Calculated properties

HSE06 hybrid DFT predicts that Na8As2Te [Immm] has a computed band-gap energy of 0.97 eV. r2SCAN+rVV10 predicts that AuS3Br [P1] has a computed band-gap energy of 1.81 eV. HSE06 hybrid DFT gives MgCr3O9 [Cc] a computed band-gap energy of 2.26 eV. HSE06 hybrid DFT gives Ag2IrCl8 [C2/m] a computed band-gap energy of 0.95 eV. HSE06 hybrid DFT predicts that CaCoCl4 [Cmcm] has a computed band-gap energy of 4.43 eV. r2SCAN meta-GGA gives ordered Hf2.5Zr0.5Fe2 [P4/mmm] a computed band-gap energy of 0.00 eV. HSE06 hybrid DFT predicts that C8H10CoN4O6S2 [P-1] has a computed band-gap energy of 3.69 eV. HSE06 hybrid DFT gives Ba3Ga2As4 [C2/m] a computed band-gap energy of 0.22 eV. r2SCAN+rVV10 predicts that EuYbHg2Bi4 [I4mm] has a computed band-gap energy of 0.00 eV. HSE06 hybrid DFT predicts that HgTcO4Cl [C2/m] has a computed band-gap energy of 3.70 eV. r2SCAN meta-GGA predicts that Cu2AuAsS4 [I-42m] has a computed band-gap energy of 0.00 eV. HSE06 hybrid DFT gives RbMn(CN)3 [P2_1/c] a computed band-gap energy of 2.07 eV. r2SCAN+rVV10 gives C12H16N2O4 [P2_1/c] a computed band-gap energy of 3.43 eV. HSE06 hybrid DFT predicts that AgCrO4 [C2/m] has a computed band-gap energy of 1.86 eV. HSE06 hybrid DFT gives BaMg2Ru2O7 [I4/mmm] a computed band-gap energy of 0.00 eV. HSE06 hybrid DFT gives Na2TlNiO4 [P2/m] a computed band-gap energy of 1.25 eV.